trigonal Al2 As3 Ga4 P3 (space group P3m1, trigonal)
functional: DFT-PBEsol
direction-averaged hole mass mh (harmonic mean): 0.217 mₑ